CuAl5 in #47 by DFT-LDA → average DOS within approximately ±0.2 eV of the Fermi level 0.342 states/eV per atom
Au4In3Sb3(11-20) surface in #156, slab thickness = 4.6 Å by DFT (PBEsol) → average DOS within approximately ±0.2 eV of the Fermi level 0.488 states/eV per atom
YPt3P(100) surface in #107, slab thickness = 4.0 Å by MS1 → average DOS within approximately ±0.2 eV of the Fermi level 0.442 states/eV per atom
Sc3AuGa2 in P4/mmm, (110) surface, 7.2 Å film by rev-vdW-DF2 (remark: doubtful) → average DOS within approximately ±0.2 eV of the Fermi level 0.963 states/eV per atom
Sc2ZrZn, (110)-oriented slab, thickness t ≈ 9 Å (ordered-cell indices) by HSE06 hybrid DFT → average DOS within approximately ±0.2 eV of the Fermi level 0.452 states/eV per atom
MgZrCo2(110) surface in #225, slab thickness = 4.3 Å by DFT-LDA → average DOS within approximately ±0.2 eV of the Fermi level 1.010 states/eV per atom
Ti3Cu4Si2(10-10) surface in #189, slab thickness = 10.5 Å by DFT (PBEsol) → average DOS within approximately ±0.2 eV of the Fermi level 0.665 states/eV per atom
CoPdGe2Si2(11-20) surface in #160, slab thickness = 7.9 Å by HSEsol → average DOS within approximately ±0.2 eV of the Fermi level 0.289 states/eV per atom
Rh2CoSe6, (100) film, about 9 Å thick (on the ordered crystal's own axes), with Te for the outermost Se by DFT (PBEsol) (remark: doubtful: the average over energy may be far from the value at the Fermi level itself, and can even change the other way) → average DOS within approximately ±0.2 eV of the Fermi level 0.639 states/eV per atom
MnFeSi in P-62m, (10-10) surface, 16.4 Å film by r2SCAN meta-GGA → average DOS within approximately ±0.2 eV of the Fermi level 0.555 states/eV per atom, spin polarization ratio near the Fermi energy -44.47 %, largest on-site spin moment 3.687 μ_B
V2Mo2Al3 in #166 by r2SCAN meta-GGA → average DOS within approximately ±0.2 eV of the Fermi level 0.753 states/eV per atom
Hf2InN in R3m by TASK → average DOS within approximately ±0.2 eV of the Fermi level 0.325 states/eV per atom, average vF 5.573 10⁵ m/s
Hf3RuPd2, (110)-oriented slab, approximately 9 Å thick by r2SCAN meta-GGA → average DOS within approximately ±0.2 eV of the Fermi level 0.680 states/eV per atom
LaRh2SbAs(100) surface in #129, slab thickness = 4.4 Å by DFT (PBEsol) → average DOS within approximately ±0.2 eV of the Fermi level 0.539 states/eV per atom
Hf6NiSe2(10-10) surface in #189, slab thickness = 19.0 Å by DFT (PBEsol) → average DOS within approximately ±0.2 eV of the Fermi level 0.793 states/eV per atom
Ru2CoAl3(101) surface in #123, slab thickness = 13.9 Å by DFT-LDA → average DOS within approximately ±0.2 eV of the Fermi level 0.804 states/eV per atom
Sc2Cu2Bi in #127 by vdW-DF3-opt2 → average DOS within approximately ±0.2 eV of the Fermi level 0.453 states/eV per atom
Sc3Ir2Ni in #123 by LDA (VWN) → average DOS within approximately ±0.2 eV of the Fermi level 0.443 states/eV per atom
Sc4IrNi2(0001) surface in #166, slab thickness = 7.2 Å by DFT (PBEsol) → average DOS within approximately ±0.2 eV of the Fermi level 0.633 states/eV per atom
TiMoN in #109 by DFT-LDA → average DOS within approximately ±0.2 eV of the Fermi level 0.746 states/eV per atom
Cu2AlTeSe2(100) surface in #36, slab thickness = 17.7 Å by DFT (PBEsol) → average DOS within approximately ±0.2 eV of the Fermi level 0.569 states/eV per atom
CaRuSn, (100) film, about 9 Å thick (on the ordered crystal's own axes) by EV93 → average DOS within approximately ±0.2 eV of the Fermi level 0.645 states/eV per atom
Pd4Au3Al(100) surface in #139, slab thickness = 6.1 Å by r2SCAN meta-GGA → average DOS within approximately ±0.2 eV of the Fermi level 0.446 states/eV per atom
YCo4Sn2Ge4(100) surface in #121, slab thickness = 9.8 Å by r2SCAN meta-GGA → average DOS within approximately ±0.2 eV of the Fermi level 0.550 states/eV per atom
WRh3(10-11) surface in #194, slab thickness = 12.7 Å by HSE06 hybrid DFT → average DOS within approximately ±0.2 eV of the Fermi level 0.676 states/eV per atom
Mn2Fe2Co(010) surface in #69, slab thickness = 7.9 Å by HSE06 hybrid DFT → average DOS within approximately ±0.2 eV of the Fermi level 0.361 states/eV per atom, spin polarization ratio near the Fermi energy -37.63 %, largest on-site spin moment 3.882 μ_B
ScMoO2(11-20) surface in #166, slab thickness = 10.6 Å by GAM (remark: doubtful: the cells may differ in a second way, such as a distortion that only some of them made, so their differences needn't come from the stated change) → average DOS within approximately ±0.2 eV of the Fermi level 0.445 states/eV per atom
Ti2NbC in #12 by r2SCAN meta-GGA → average DOS within approximately ±0.2 eV of the Fermi level 0.824 states/eV per atom, average vF 3.079 10⁵ m/s
Ti4C3Bi(11-20) surface in #166, slab thickness = 4.7 Å by r2SCAN meta-GGA → average DOS within approximately ±0.2 eV of the Fermi level 0.507 states/eV per atom
SrRhGa3(100) surface in #107, slab thickness = 13.0 Å by r2SCAN meta-GGA (remark: doubtful: the cell's symmetry or starting geometry may have kept it from a lower structure) → average DOS within approximately ±0.2 eV of the Fermi level 0.521 states/eV per atom
Pd6Ge2Sb in #189 by HSE06 hybrid DFT → average DOS within approximately ±0.2 eV of the Fermi level 0.121 states/eV per atom
ScTiNi2(110) surface in #123, slab thickness = 4.3 Å by HSE06 hybrid DFT → average DOS within approximately ±0.2 eV of the Fermi level 0.747 states/eV per atom